First-principles data

- MgPd4Zn3 (P4/mmm): MACE-MPA-0 (machine-learned potential) modulus of rigidity (Hill average) 35.75 GPa, Young's modulus (Voigt–Reuss–Hill average) 97.12 GPa, elastic modulus C11 172.5 GPa, elastic modulus C12 71.17 GPa, elastic modulus C13 108.8 GPa, elastic modulus C33 115.2 GPa
- Ta (Im-3m), Pd_Ta center, site fraction 1/32: r²SCAN lattice parameter along the a axis 3.298 Å, average nearest-neighbor distance at the 8-coordinate dopant site 2.856 Å, ΔV_atom/V_atom -0.662 %
- Ba2AuP (R-3m), (11-20) surface, 18.5 Å film: HSE06 electron affinity (EA) 2.50 eV
- (11-20) Ba4GeSi surface (R-3m), 13.9 Å thick film: LDA (remark: doubtful: it includes the strain energy of another functional's geometry) specific surface energy 0.51 J/m²
- Ge4SSe4Sn (R3m): PET-OMAD-S (machine-learned potential) elastic modulus C44 39.07 GPa, Hill-averaged Poisson ratio 0.256, longitudinal sound velocity vl (polycrystalline) 3.742 km s⁻¹, polycrystalline transverse sound velocity 2.143 km s⁻¹, Debye temperature from elastic constants 251.8 K
- SrCu3Si2 (P63/mmc): r²SCAN DOS within ~0.4 eV of EF 0.362 states/eV per atom
- CoNi5 (P4/mmm): r²SCAN lattice parameter along the a axis 2.449 Å, lattice parameter c 10.53 Å, calculated density 9.259 g/cm³, average nearest-neighbor distance ⟨dNN⟩ 2.449 Å, minimum distance between any two atoms 2.449 Å
- Pt6Cu5As (Immm), (001) surface, 11.8 Å film: SevenNet-0 (machine-learned potential) specific surface energy 1.75 J/m²